According to GGA-PBE, CdHgSSe (R3m) (remark: without LO-TO splitting) has a highest-frequency Γ mode without LO–TO splitting of 241 cm^-1.
According to SevenNet-0 (machine-learned potential), YScAl2N4 (P2/m) (remark: without LO-TO splitting) has a highest-frequency Γ mode without LO–TO splitting of 725 cm^-1.